Computed values

- orthorhombic FrCuO [Cmcm], (1 0 0) face, 12.2 Å thick: r²SCAN+D4 surface energy 0.29 J/m²
- tetragonal Ta2NbRu2Cu [P4mm], (1 1 0) face, 6.4 Å thick: LDA (remark: doubtful: it includes the strain energy of another functional's geometry) surface energy 2.66 J/m²